rev-vdW-DF2 gives Ba1 Ge4 Rh6 in P-6m2, hexagonal a near-Fermi-level density of states (DOS, window half-width ≈ 0.4 eV) of 0.435 states/eV per atom.

r²SCAN gives Al1 In1 Sc4 Si4 in P4/m, tetragonal a near-Fermi-level density of states (DOS, window half-width ≈ 0.4 eV) of 0.366 states/eV per atom, a shear modulus (VRH average) of 67.93 GPa, an E_VRH of 166.4 GPa, a mixing energy relative to Sc2AlSi2 and Sc2InSi2 in the P4/mbm structure of -2.654 meV/atom, a Hill-averaged Poisson ratio of 0.225 and an isotropic aggregate VP of 6.917 km s⁻¹.

r2SCAN+SOC gives Au2 Cu3 In1 Sn6 in P-3m1, trigonal a near-Fermi-level density of states (DOS, window half-width ≈ 0.4 eV) of 0.386 states/eV per atom.

HSE06 predicts that the V(Ni)^0 defect (12-fold site) in Ce1 Ni9 Si2 in I4_1/amd, tetragonal (24-atom cell) has a near-Fermi-level density of states (DOS, window half-width ≈ 0.4 eV) of 0.536 states/eV per atom.

LDA predicts that Ca4 Cu1 in P-42_1c, tetragonal has a near-Fermi-level density of states (DOS, window half-width ≈ 0.4 eV) of 0.965 states/eV per atom.

r²SCAN gives the Se(Sn)^0 defect (next to 2 S, 2 Se and 2 Te) in S1 Se1 Sn2 Te2 in C2/m, monoclinic (36-atom cell) a near-Fermi-level density of states (DOS, window half-width ≈ 0.4 eV) of 0.216 states/eV per atom.

r2SCAN-L predicts that Co7 Ni4 Ru1 in P3m1, trigonal has a near-Fermi-level density of states (DOS, window half-width ≈ 0.4 eV) of 1.010 states/eV per atom, a spin polarization P close to the Fermi level of -52.97 % and a maximum spin magnetic moment on a single atom of 1.784 μB.

r²SCAN predicts that the Al(Co) defect (next to 9 Co and 3 Pd) in Co1 Pd1 in P-6m2, hexagonal (25% Al) has a near-Fermi-level density of states (DOS, window half-width ≈ 0.4 eV) of 0.755 states/eV per atom, a spin polarization P close to the Fermi level of -55.75 %, a total spin magnetic moment of the cell of 6.771 μB and a maximum spin magnetic moment on a single atom of 2.256 μB.

r2SCAN+rVV10 gives the In(Zn) defect in Hf1 Pd9 Zn2 in P4/mmm, tetragonal (1 in 4) a near-Fermi-level density of states (DOS, window half-width ≈ 0.4 eV) of 0.702 states/eV per atom.

PBEsol predicts that the Pt(Ti) defect in Rh3 Ti1 in Pm-3m, cubic (1 in 8) has a near-Fermi-level density of states (DOS, window half-width ≈ 0.4 eV) of 0.903 states/eV per atom.

HSE12s gives the I(Te) defect (site 1 of 3) in Al1 Ba2 Te4 in P2_1/m, monoclinic (1 in 16) (remark: doubtful: this method may have relaxed the cell to another structure than the given one) a near-Fermi-level density of states (DOS, window half-width ≈ 0.4 eV) of 0.087 states/eV per atom.

r2SCAN+SOC predicts that Pd1 Ru1 Sc2 in P4/mmm, tetragonal has a near-Fermi-level density of states (DOS, window half-width ≈ 0.4 eV) of 0.337 states/eV per atom.

HISS gives Ga2 N1 Ta4 in Pbam, orthorhombic a near-Fermi-level density of states (DOS, window half-width ≈ 0.4 eV) of 0.272 states/eV per atom.

r²SCAN predicts that B2 Fe2 Ni1 in P4/mbm, tetragonal has a near-Fermi-level density of states (DOS, window half-width ≈ 0.4 eV) of 0.515 states/eV per atom, a spin polarization P close to the Fermi level of -30.12 % and a maximum spin magnetic moment on a single atom of 2.215 μB.

PBEsol gives the V(Hf)^0 defect (site 1 of 5) in Al3 Hf12 Sn1 in P4/mmm, tetragonal (32-atom cell) a near-Fermi-level density of states (DOS, window half-width ≈ 0.4 eV) of 0.831 states/eV per atom.

HSE06 gives the Fe(Mo) defect in B2 Mn1 Mo4 Si1 in Fmmm, orthorhombic (1 in 16) (remark: not the ground state) a near-Fermi-level density of states (DOS, window half-width ≈ 0.4 eV) of 0.379 states/eV per atom, a spin polarization P close to the Fermi level of 21.83 %, a total spin magnetic moment of the cell of 14.68 μB and a maximum spin magnetic moment on a single atom of 3.283 μB.